Relaxed structures from a DFT study of N on Si's site at the Si core of the 90° Shockley partial in SiC (F-43m)

They can include metastable forms and reference structures, such as a clean host or a free molecule. Learned potentials proposed many of the starting structures, and made any amorphous part.

The defect in the dipole's cell (C288NSi287, charge +1), relaxed in r2SCAN:
576
Lattice="15.0888 -15.1411 0.0158 16.9147 15.1411 -0.0209 0 0 12.3218" pbc="T T T"
C 15.716 -12.926 0.016
Si 17.457 -12.277 0.028
C 12.057 -10.422 0.012
C 17.394 -10.393 0.022
Si 13.837 -9.783 0.013
Si 19.142 -9.734 0.027
C 8.444 -7.883 0.013
C 13.828 -7.889 0.007
C 19.138 -7.864 0.015
Si 15.61 -7.255 0.009
Si 20.905 -7.242 0.012
C 20.929 -5.373 0.01
Si 22.704 -4.782 0.023
Si 17.435 -4.733 0.002
C 22.756 -2.897 0.023
C 27.856 -2.916 0.006
Si 2.906 -2.183 0.005
C 2.694 -0.293 0.006
C 27.27 2.155 0.005
C 11.067 2.347 -0.003
Si 29.046 2.825 -0.005
Si 12.818 2.899 -0.002
C 18.146 4.735 -0.003
C 23.545 4.683 0.026
C 7.574 4.813 -0.008
C 12.864 4.764 0.005
Si 25.35 5.328 0.003
Si 9.344 5.4 -0.002
Si 14.628 5.38 0.001
Si 19.945 5.358 0.001
C 9.343 7.25 0.002
C 14.64 7.257 0.004
C 19.968 7.258 -0.001
Si 11.109 7.857 0.021
Si 16.406 7.892 -0.002
Si 21.758 7.893 0.003
C 11.089 9.718 0.047
C 16.376 9.78 -0.006
C 21.74 9.8 -0.007
Si 12.836 10.357 0.004
Si 18.143 10.418 -0.01
C 18.057 12.31 -0.018
Si 14.483 12.907 -0.019
Si 6.034 0.399 0.078
Si 10.892 0.502 0.119
C 5.868 2.283 0.058
Si 23.539 2.756 0.063
Si 24.528 -2.323 0.17
C 25.06 -0.499 0.607
Si 8.807 0.523 1.18
C 26.596 -0.494 1.315
C 9.422 -2.734 1.444
C 13.057 -12.939 1.548
C 11.135 -7.897 1.543
C 21.775 -7.868 1.549
Si 12.934 -7.263 1.545
C 12.975 -5.363 1.536
C 18.294 -5.364 1.546
C 7.556 -5.29 1.537
Si 9.376 -4.668 1.503
Si 14.777 -4.734 1.54
Si 20.068 -4.746 1.548
C 20.148 -2.864 1.538
C 14.883 -2.841 1.532
Si 11.346 -2.162 1.508
Si 16.697 -2.206 1.532
C 22.165 -0.379 1.486
C 11.756 -0.307 1.549
C 16.923 -0.318 1.513
Si 13.496 0.325 1.537
Si 18.75 0.313 1.492
Si 30.19 0.311 1.507
C 13.639 2.216 1.536
C 18.947 2.201 1.524
C 8.446 2.334 1.492
Si 15.417 2.849 1.536
Si 20.786 2.806 1.53
Si 10.199 2.954 1.528
C 15.491 4.736 1.54
C 20.841 4.712 1.54
C 26.243 4.663 1.538
C 10.218 4.801 1.543
Si 6.69 5.423 1.527
Si 11.99 5.385 1.544
Si 17.272 5.37 1.538
C 17.293 7.262 1.539
C 22.668 7.256 1.546
Si 13.753 7.876 1.546
Si 19.075 7.895 1.538
C 13.724 9.752 1.548
C 19.052 9.792 1.534
Si 15.475 10.398 1.535
Si 20.832 10.435 1.533
C 15.389 12.284 1.523
Si 17.13 12.932 1.521
C 16.919 14.823 1.51
Si 14.815 -12.297 1.554
C 14.74 -10.409 1.554
C 20.027 -10.352 1.56
Si 11.133 -9.812 1.552
Si 16.503 -9.767 1.558
C 16.493 -7.882 1.552
Si 23.548 -7.284 1.555
Si 7.547 -7.23 1.554
Si 18.26 -7.243 1.553
C 23.547 -5.44 1.561
Si 25.298 -4.835 1.626
C 3.843 -2.807 1.554
Si 21.925 -2.269 1.552
Si 26.973 -2.329 1.554
Si 5.627 -2.141 1.56
C 5.351 -0.255 1.647
Si 3.502 0.354 1.573
C 3.262 2.237 1.553
Si 26.269 2.724 1.551
Si 4.976 2.923 1.56
Si 22.651 5.33 1.565
C 11.992 7.246 1.557
C 25.269 -2.993 1.715
C 24.38 2.107 1.655
Si 23.917 0.233 1.867
C 9.108 -0.273 2.879
Si 8.622 -2.111 3.017
C 29.294 -0.337 3.009
Si 10.879 0.336 3.044
Si 21.333 0.27 3.017
Si 27.409 0.263 2.961
Si 7.573 2.972 3.028
C 15.715 -12.927 3.096
Si 17.455 -12.279 3.102
C 12.053 -10.427 3.091
C 17.393 -10.397 3.1
Si 13.836 -9.787 3.093
Si 19.14 -9.741 3.098
C 8.445 -7.885 3.092
C 13.827 -7.892 3.088
C 19.13 -7.877 3.095
Si 15.61 -7.258 3.091
Si 20.894 -7.262 3.089
Si 10.243 -7.245 3.078
C 15.648 -5.368 3.084
C 20.905 -5.409 3.089
C 10.273 -5.323 3.057
Si 22.672 -4.841 3.094
Si 12.094 -4.722 3.072
Si 17.434 -4.736 3.087
Si 6.667 -4.638 3.085
C 22.678 -3.017 3.089
C 27.858 -2.903 3.101
C 12.189 -2.827 3.064
C 17.533 -2.848 3.079
C 6.671 -2.666 3.079
Si 2.891 -2.198 3.091
Si 14.035 -2.201 3.074
Si 19.323 -2.221 3.077
C 2.639 -0.306 3.087
C 14.292 -0.316 3.091
C 19.533 -0.333 3.054
Si 0.83 0.325 3.073
Si 16.095 0.321 3.076
C 11.005 2.232 3.056
C 16.269 2.209 3.076
C 21.649 2.158 3.094
C 27.246 2.161 3.064
C 5.832 2.353 3.099
Si 18.075 2.841 3.072
Si 29.036 2.815 3.063
Si 12.78 2.852 3.069
C 12.841 4.732 3.081
C 18.152 4.736 3.077
C 23.542 4.683 3.127
C 7.575 4.818 3.056
Si 25.351 5.325 3.085
Si 9.34 5.408 3.076
Si 14.615 5.362 3.079
Si 19.952 5.36 3.081
C 14.631 7.244 3.084
C 9.34 7.257 3.086
C 19.979 7.268 3.078
Si 11.111 7.849 3.102
Si 16.4 7.884 3.079
Si 21.775 7.908 3.083
C 11.097 9.7 3.13
C 16.371 9.772 3.076
C 21.775 9.835 3.073
Si 12.835 10.359 3.094
Si 18.137 10.409 3.073
C 18.047 12.299 3.066
Si 14.477 12.916 3.055
Si 6.069 0.511 3.218
Si 23.528 2.758 3.184
Si 24.36 -2.346 3.267
C 23.842 -0.513 3.731
Si 8.207 0.52 4.284
C 22.3 -0.501 4.402
C 26.739 -0.382 4.546
C 13.043 -12.941 4.627
Si 14.811 -12.302 4.636
C 14.738 -10.413 4.637
C 20.024 -10.348 4.645
Si 11.15 -9.787 4.631
Si 16.505 -9.775 4.642
C 11.143 -7.881 4.623
C 16.491 -7.89 4.636
C 21.777 -7.872 4.63
Si 12.938 -7.256 4.626
Si 18.261 -7.261 4.64
Si 23.548 -7.28 4.641
Si 7.549 -7.233 4.634
C 12.976 -5.359 4.618
C 18.29 -5.381 4.632
C 23.548 -5.428 4.647
C 7.57 -5.299 4.622
Si 20.062 -4.765 4.628
Si 9.391 -4.692 4.606
Si 14.777 -4.734 4.623
C 20.135 -2.891 4.621
C 3.85 -2.814 4.629
C 9.465 -2.783 4.583
C 14.882 -2.844 4.619
Si 21.907 -2.327 4.611
Si 26.966 -2.274 4.631
Si 11.333 -2.193 4.609
Si 16.694 -2.207 4.62
Si 5.633 -2.136 4.623
C 5.208 -0.271 4.633
C 11.597 -0.307 4.625
C 16.916 -0.32 4.621
Si 3.412 0.344 4.643
Si 13.428 0.324 4.622
Si 18.727 0.315 4.603
Si 30.16 0.307 4.572
C 3.25 2.235 4.631
C 13.604 2.206 4.617
C 18.934 2.205 4.616
C 8.412 2.344 4.558
Si 15.4 2.842 4.615
Si 20.766 2.821 4.62
Si 26.339 2.804 4.637
Si 4.954 2.944 4.615
Si 10.167 2.903 4.585
C 15.479 4.728 4.62
C 20.834 4.723 4.626
C 26.279 4.709 4.621
C 10.207 4.763 4.609
Si 22.644 5.343 4.648
Si 6.692 5.415 4.604
Si 11.974 5.365 4.621
Si 17.267 5.365 4.618
C 11.986 7.23 4.638
C 17.291 7.256 4.619
C 22.668 7.265 4.628
Si 13.748 7.863 4.625
Si 19.075 7.892 4.618
C 13.722 9.738 4.627
C 19.054 9.788 4.613
Si 15.47 10.394 4.615
Si 20.837 10.434 4.613
C 15.382 12.285 4.602
Si 17.124 12.931 4.602
C 16.901 14.824 4.586
Si 25.306 -4.826 4.684
C 25.283 -2.975 4.739
C 24.555 2.141 4.741
Si 24.99 0.258 4.952
C 8.762 -0.242 6.004
Si 21.506 0.26 6.047
C 6.655 -2.702 6.145
Si 8.544 -2.148 6.105
C 19.621 -0.338 6.101
C 29.368 -0.342 6.127
Si 27.571 0.26 6.081
Si 10.735 0.37 6.122
C 10.952 2.234 6.142
C 21.681 2.159 6.136
Si 7.56 2.952 6.106
C 7.564 4.794 6.141
Si 9.335 5.382 6.149
C 18.05 12.303 6.144
Si 14.479 12.904 6.143
C 15.719 -12.928 6.181
Si 17.465 -12.285 6.194
C 12.056 -10.42 6.174
C 17.4 -10.404 6.188
Si 13.837 -9.782 6.176
Si 19.156 -9.771 6.203
C 8.445 -7.884 6.175
C 13.825 -7.888 6.17
C 19.145 -7.891 6.187
Si 10.245 -7.251 6.165
Si 15.609 -7.257 6.173
Si 20.907 -7.255 6.173
C 15.646 -5.367 6.167
C 20.929 -5.383 6.172
C 10.279 -5.34 6.153
Si 22.703 -4.786 6.185
Si 6.657 -4.652 6.161
Si 12.095 -4.728 6.16
Si 17.433 -4.737 6.168
C 22.755 -2.901 6.184
C 27.853 -2.921 6.167
C 12.191 -2.833 6.156
C 17.536 -2.848 6.16
Si 2.9 -2.19 6.176
Si 14.025 -2.21 6.159
Si 19.334 -2.221 6.153
C 2.637 -0.3 6.2
C 14.241 -0.322 6.164
Si 0.819 0.322 6.168
Si 16.06 0.318 6.154
Si 5.797 0.495 6.151
C 16.25 2.206 6.157
C 27.269 2.155 6.166
C 5.827 2.306 6.152
Si 12.75 2.845 6.152
Si 18.062 2.842 6.153
Si 23.54 2.756 6.225
Si 29.046 2.825 6.157
C 12.825 4.722 6.162
C 18.144 4.735 6.16
C 23.546 4.683 6.188
Si 25.35 5.328 6.164
Si 14.604 5.356 6.16
Si 19.947 5.361 6.164
C 9.337 7.234 6.161
C 14.626 7.239 6.165
C 19.976 7.266 6.161
Si 11.103 7.846 6.18
Si 16.397 7.881 6.159
Si 21.771 7.906 6.166
C 11.085 9.709 6.208
C 16.37 9.771 6.155
C 21.77 9.828 6.154
Si 12.832 10.351 6.165
Si 18.138 10.411 6.152
Si 24.527 -2.325 6.331
C 25.06 -0.501 6.767
C 26.595 -0.497 7.476
C 22.168 -0.382 7.647
C 5.314 -0.307 7.613
Si 8.168 0.499 7.608
C 13.058 -12.939 7.71
Si 14.817 -12.297 7.718
C 14.741 -10.409 7.716
Si 11.132 -9.811 7.715
Si 16.505 -9.771 7.722
C 11.133 -7.895 7.71
C 16.493 -7.887 7.713
C 21.774 -7.888 7.71
Si 12.931 -7.262 7.711
Si 18.264 -7.255 7.717
Si 23.546 -7.297 7.715
Si 7.547 -7.232 7.716
C 12.97 -5.36 7.707
C 18.295 -5.374 7.708
C 23.544 -5.45 7.721
C 7.562 -5.295 7.705
Si 20.068 -4.753 7.709
Si 9.382 -4.689 7.689
Si 14.774 -4.736 7.706
C 20.15 -2.869 7.7
C 3.857 -2.801 7.713
C 9.441 -2.778 7.662
C 14.875 -2.844 7.703
Si 21.925 -2.272 7.713
Si 26.971 -2.332 7.715
Si 11.308 -2.189 7.687
Si 16.691 -2.21 7.697
Si 5.653 -2.113 7.688
C 11.525 -0.299 7.684
C 16.911 -0.323 7.682
Si 13.379 0.323 7.689
Si 18.744 0.31 7.656
Si 30.181 0.309 7.673
C 3.269 2.222 7.725
C 13.587 2.204 7.692
C 18.944 2.199 7.685
C 8.347 2.317 7.675
Si 26.268 2.724 7.713
Si 15.387 2.84 7.693
Si 20.784 2.805 7.691
Si 10.142 2.89 7.689
C 10.187 4.75 7.697
C 15.473 4.727 7.699
C 20.84 4.712 7.701
C 26.243 4.663 7.7
Si 22.65 5.33 7.726
Si 6.692 5.399 7.693
Si 11.964 5.356 7.704
Si 17.262 5.365 7.698
C 11.979 7.223 7.716
C 17.289 7.258 7.699
C 22.669 7.257 7.708
Si 13.743 7.862 7.707
Si 19.074 7.895 7.698
C 13.717 9.741 7.708
C 19.056 9.793 7.692
Si 15.469 10.391 7.696
Si 20.839 10.443 7.694
C 15.383 12.278 7.683
Si 17.124 12.93 7.683
C 16.9 14.821 7.681
C 20.053 -10.432 7.759
Si 25.295 -4.841 7.786
Si 3.503 0.349 7.753
C 24.38 2.106 7.816
Si 5.01 2.807 7.79
C 25.268 -2.998 7.875
Si 23.918 0.231 8.028
Si 27.407 0.262 9.124
C 13.826 -7.893 9.249
C 15.649 -5.37 9.245
C 20.906 -5.416 9.249
C 10.266 -5.322 9.242
Si 12.085 -4.716 9.246
Si 17.434 -4.738 9.245
Si 6.654 -4.641 9.246
C 22.679 -3.02 9.249
C 17.534 -2.851 9.237
C 12.162 -2.812 9.247
C 6.655 -2.676 9.225
Si 2.894 -2.184 9.247
Si 14.01 -2.204 9.241
Si 19.324 -2.224 9.235
Si 8.55 -2.13 9.202
C 14.212 -0.316 9.234
C 19.535 -0.335 9.211
C 29.289 -0.339 9.173
C 8.857 -0.248 9.151
Si 0.835 0.326 9.232
Si 16.057 0.32 9.225
Si 21.333 0.269 9.176
Si 10.717 0.363 9.236
C 10.962 2.231 9.226
C 16.252 2.206 9.228
C 27.245 2.16 9.225
Si 12.752 2.846 9.234
Si 18.066 2.839 9.227
Si 29.035 2.814 9.223
C 12.826 4.725 9.243
C 18.146 4.733 9.235
C 7.563 4.816 9.237
Si 25.35 5.325 9.246
Si 9.339 5.392 9.244
Si 14.605 5.358 9.24
Si 19.948 5.359 9.24
C 9.337 7.244 9.245
C 14.627 7.24 9.244
C 19.976 7.267 9.238
Si 16.398 7.883 9.239
Si 21.771 7.907 9.244
C 16.371 9.772 9.235
C 21.769 9.833 9.234
Si 18.138 10.413 9.231
C 18.049 12.303 9.222
Si 14.475 12.914 9.216
C 15.721 -12.926 9.257
Si 17.463 -12.277 9.273
C 12.052 -10.428 9.252
C 17.395 -10.399 9.262
Si 13.835 -9.787 9.254
Si 19.15 -9.766 9.272
C 8.443 -7.886 9.255
C 19.135 -7.895 9.255
Si 15.609 -7.259 9.251
Si 20.895 -7.27 9.251
Si 10.241 -7.245 9.25
Si 22.672 -4.845 9.254
C 27.857 -2.906 9.262
C 2.644 -0.299 9.255
C 21.649 2.157 9.254
Si 23.528 2.756 9.345
Si 7.57 2.987 9.257
C 23.542 4.682 9.288
Si 11.108 7.842 9.264
C 11.095 9.694 9.289
Si 12.833 10.355 9.254
Si 24.36 -2.348 9.428
C 5.901 2.166 9.431
C 23.843 -0.514 9.891
N 6.273 0.761 9.952
Si 7.947 0.589 10.534
C 22.3 -0.501 10.562
Si 5.62 -2.078 10.732
C 26.738 -0.382 10.708
C 5.312 -0.128 10.746
Si 30.165 0.307 10.732
C 16.909 14.826 10.746
C 13.044 -12.942 10.786
Si 14.811 -12.302 10.795
C 14.737 -10.413 10.796
C 20.031 -10.358 10.82
Si 11.151 -9.789 10.793
Si 16.502 -9.772 10.8
C 11.144 -7.883 10.787
C 16.491 -7.888 10.793
C 21.777 -7.868 10.795
Si 12.938 -7.256 10.787
Si 18.26 -7.255 10.793
Si 23.549 -7.279 10.803
Si 7.544 -7.234 10.795
C 12.977 -5.359 10.779
C 18.291 -5.377 10.786
C 23.549 -5.427 10.806
C 7.551 -5.3 10.787
Si 20.063 -4.763 10.786
Si 25.307 -4.826 10.844
Si 9.365 -4.671 10.784
Si 14.778 -4.734 10.781
C 20.136 -2.891 10.78
C 3.85 -2.784 10.781
C 14.882 -2.844 10.773
C 9.393 -2.735 10.781
Si 21.908 -2.327 10.77
Si 26.967 -2.274 10.792
Si 11.28 -2.163 10.798
Si 16.693 -2.208 10.774
C 11.502 -0.272 10.814
C 16.907 -0.32 10.761
Si 13.386 0.336 10.784
Si 18.722 0.315 10.753
Si 3.491 0.38 10.767
C 13.608 2.216 10.771
C 18.931 2.204 10.77
C 3.258 2.254 10.8
C 8.441 2.345 10.764
Si 15.402 2.844 10.77
Si 20.764 2.82 10.777
Si 26.339 2.804 10.798
Si 10.187 2.913 10.78
C 15.482 4.733 10.778
C 20.832 4.721 10.784
C 26.278 4.708 10.782
C 10.211 4.772 10.78
Si 22.643 5.34 10.808
Si 6.69 5.422 10.786
Si 11.98 5.373 10.79
Si 17.268 5.367 10.777
C 11.989 7.236 10.8
C 17.292 7.26 10.778
C 22.664 7.26 10.789
Si 13.751 7.868 10.787
Si 19.076 7.896 10.778
C 13.725 9.742 10.787
C 19.056 9.798 10.771
Si 15.473 10.398 10.774
Si 20.838 10.446 10.773
C 15.385 12.288 10.761
Si 17.128 12.934 10.76
C 25.284 -2.974 10.9
C 24.555 2.141 10.901
Si 4.979 2.921 10.865
Si 24.99 0.258 11.114
C 7.796 -0.27 12.176
Si 21.505 0.261 12.205
Si 27.573 0.262 12.241
Si 10.244 -7.248 12.324
C 15.649 -5.366 12.324
C 10.276 -5.333 12.308
Si 6.605 -4.681 12.321
Si 12.094 -4.723 12.315
C 6.531 -2.779 12.304
C 12.193 -2.829 12.303
C 17.538 -2.844 12.315
Si 14.03 -2.202 12.31
Si 19.335 -2.219 12.31
Si 8.324 -2.131 12.264
C 14.269 -0.316 12.296
C 19.619 -0.336 12.255
C 29.372 -0.341 12.287
Si 0.849 0.326 12.314
Si 16.074 0.322 12.297
C 16.261 2.21 12.311
C 21.68 2.159 12.295
Si 18.067 2.844 12.31
Si 7.578 2.966 12.307
